Computed values

* Ni$_{18}$TlAl$_{12}$Te$_2$ (P4/mmm): r2SCAN meta-GGA ⟨γ⟩_Wulff 0.44 J m-2, dominant facet family's share of the equilibrium crystal shape (ECS) area 81 %, flatness of the crystal's equilibrium form 8.2, elongation of the crystal's equilibrium form 1, Wulff crystal sphericity 0.49
* Li$_2$TbYTe$_4$ (P2/m), (31$\bar{1}$) surface plane: r2SCAN+rVV10 (remark: 4f levels left out) ionization potential (IP) 5.07 eV
* BaSr$_{16}$Zn$_7$W$_8$O$_{48}$ (P$\bar{1}$), (011) surface plane: r2SCAN meta-GGA surface energy σ 0.94 J m-2
* GeSi9 (R3m): HSE06+D3 magnetic moment per atom 0.00 μB per atom
* Be2TeO5 (C2/c), (110) surface: r2SCAN meta-GGA surface energy σ 0.97 J m-2
* BaTa$_{16}$Re$_6$Sb$_4$ (P4/mmm): r2SCAN+rVV10 ΔE$_f$ -0.33 eV atom⁻¹
* PbBi (Cmcm): r2SCAN+rVV10 exfoliation energy 35.2 meV/Å^2, exfoliation energy without dispersion correction 17.3 meV/Å^2
* Rh3In2Al (P2/m): r2SCAN meta-GGA volume 15.4 Å³/atom